Calculated properties

According to rev-vdW-DF2, the loss of one O atom from adsorbed MoOF$_2$ to the Mo(111) surface, leaving MoF$_2$* and O* (remark: this method puts whole depositions too far uphill) has a ΔE of reaction with adsorbates at infinite separation of 0.13 eV. At the rev-vdW-DF2 level, the surface reaction Ru(CH$_2$CHCHCH$_2$)* + O* = Ru* + CH$_2$CHCHCH$_2$O* on the (0001) facet of Ru (remark: this method puts whole depositions too far uphill) shows a ΔE of reaction with adsorbates at infinite separation of 0.82 eV.